C34H30N2NiO12 [P-1] was studied in r²SCAN+rVV10 shifted to the HSE06 gap, where its long-wavelength refractive index equals 1.78, its high-frequency dielectric constant ε$_∞$ equals 3.18, its refractive index at a wavelength of 589 nm equals 1.85, its birefringence Δn at long wavelengths equals 0.241, its optical birefringence at 589 nm equals 0.274 and its Abbe number equals 15.
LiMn(HPO4)2 [P21212] was studied in r²SCAN+U shifted to the HSE06 gap, where its long-wavelength refractive index equals 1.73, its high-frequency dielectric constant ε$_∞$ equals 2.99, its refractive index at a wavelength of 589 nm equals 1.78, its birefringence Δn at long wavelengths equals 0.146, its optical birefringence at 589 nm equals 0.154 and its Abbe number equals 14.
ScPdKCl$_6$ [#149] was studied in r²SCAN+rVV10 shifted to the HSE06 gap, where its long-wavelength refractive index equals 1.81, its high-frequency dielectric constant ε$_∞$ equals 3.28, its refractive index at a wavelength of 589 nm equals 1.87, its birefringence Δn at long wavelengths equals 0.049, its optical birefringence at 589 nm equals 0.061 and its energy at which direct absorption first reaches 1 per micrometre equals 2.81 eV.
Within r²SCAN shifted to the HSE06 gap, ReSbO$_6$ [#11] is found to have a long-wavelength refractive index of 2.49, a high-frequency dielectric constant ε$_∞$ of 6.21, a refractive index at a wavelength of 589 nm of 2.70, a birefringence Δn at long wavelengths of 0.057, an optical birefringence at 589 nm of 0.082 and an Abbe number of 8.7.
Ca$_2$Na$_2$CsF$_7$ [#139] was studied in r²SCAN shifted to the HSE06 gap, where its long-wavelength refractive index equals 1.43, its high-frequency dielectric constant ε$_∞$ equals 2.04, its refractive index at a wavelength of 589 nm equals 1.43, its birefringence Δn at long wavelengths equals 0.002, its optical birefringence at 589 nm equals 0.002 and its Abbe number equals 93.
NpCe$_2$Li$_3$S$_6$ [#12] was studied in r²SCAN shifted to the HSE06 gap, where its long-wavelength refractive index equals 2.34, its high-frequency dielectric constant ε$_∞$ equals 5.46, its refractive index at a wavelength of 589 nm equals 2.56, its birefringence Δn at long wavelengths equals 0.220, its optical birefringence at 589 nm equals 0.405 and its energy at which direct absorption first reaches 1 per micrometre equals 2.15 eV.
Within r²SCAN+rVV10 shifted to the HSE06 gap, AgYBaTe$_3$ [#11] is found to have a long-wavelength refractive index of 2.75, a high-frequency dielectric constant ε$_∞$ of 7.56, a refractive index at a wavelength of 589 nm of 3.11, a birefringence Δn at long wavelengths of 0.070, an optical birefringence at 589 nm of 0.116 and an energy at which direct absorption first reaches 1 per micrometre of 1.84 eV.
AgPH$_2$Se$_4$ [#1] was studied in r²SCAN shifted to the HSE06 gap, where its long-wavelength refractive index equals 2.38, its high-frequency dielectric constant ε$_∞$ equals 5.64, its refractive index at a wavelength of 589 nm equals 2.60, its birefringence Δn at long wavelengths equals 0.189, its optical birefringence at 589 nm equals 0.258 and its energy at which direct absorption first reaches 1 per micrometre equals 2.65 eV.
Within r²SCAN shifted to the HSE06 gap, BaNa$_6$O$_4$ [#137] is found to have a long-wavelength refractive index of 1.71, a high-frequency dielectric constant ε$_∞$ of 2.93, a refractive index at a wavelength of 589 nm of 1.77, a birefringence Δn at long wavelengths of 0.024, an optical birefringence at 589 nm of 0.027 and an Abbe number of 17.
ZrK$_2$O$_3$ [#62] was studied in r²SCAN shifted to the HSE06 gap, where its long-wavelength refractive index equals 1.74, its high-frequency dielectric constant ε$_∞$ equals 3.03, its refractive index at a wavelength of 589 nm equals 1.77, its birefringence Δn at long wavelengths equals 0.062, its optical birefringence at 589 nm equals 0.065 and its Abbe number equals 41.
Within r²SCAN shifted to the HSE06 gap, ErKP$_4$O$_{12}$ [#4] is found to have a long-wavelength refractive index of 1.60, a high-frequency dielectric constant ε$_∞$ of 2.57, a refractive index at a wavelength of 589 nm of 1.61, a birefringence Δn at long wavelengths of 0.007, an optical birefringence at 589 nm of 0.008 and an Abbe number of 82.
Within r²SCAN+rVV10 shifted to the HSE06 gap, AcBa$_2$NaTe$_4$ [#10] is found to have a long-wavelength refractive index of 2.42, a high-frequency dielectric constant ε$_∞$ of 5.83, a refractive index at a wavelength of 589 nm of 2.67, a birefringence Δn at long wavelengths of 0.060, an optical birefringence at 589 nm of 0.090 and an energy at which direct absorption first reaches 1 per micrometre of 2.52 eV.
Na2Tl(CO3)(PO4) [P21/m] was studied in r²SCAN shifted to the HSE06 gap, where its long-wavelength refractive index equals 1.66, its high-frequency dielectric constant ε$_∞$ equals 2.76, its refractive index at a wavelength of 589 nm equals 1.69, its birefringence Δn at long wavelengths equals 0.064, its optical birefringence at 589 nm equals 0.062 and its Abbe number equals 29.
Within r²SCAN+U shifted to the HSE06 gap, CaFe$_2$P$_4$O$_{14}$ [#2] is found to have a long-wavelength refractive index of 1.73, a high-frequency dielectric constant ε$_∞$ of 3.00, a refractive index at a wavelength of 589 nm of 1.77, a birefringence Δn at long wavelengths of 0.059, an optical birefringence at 589 nm of 0.071 and an Abbe number of 27.
Within r²SCAN+U shifted to the HSE06 gap, MnSnRuO6 [P42nm] is found to have a long-wavelength refractive index of 2.75, a high-frequency dielectric constant ε$_∞$ of 7.58, a refractive index at a wavelength of 589 nm of 3.64, a birefringence Δn at long wavelengths of 0.296, an optical birefringence at 589 nm of 0.541 and an energy at which direct absorption first reaches 1 per micrometre of 1.54 eV.
Pb3AlF9·H2O [P-1] was studied in r²SCAN shifted to the HSE06 gap with spin–orbit coupling, where its long-wavelength refractive index equals 1.73, its high-frequency dielectric constant ε$_∞$ equals 3.01, its refractive index at a wavelength of 589 nm equals 1.76, its birefringence Δn at long wavelengths equals 0.010, its optical birefringence at 589 nm equals 0.011 and its Abbe number equals 38. Experiment gives it a refractive index of 1.694 (aravaipaite, single crystal, at 589 nm, greatest principal value).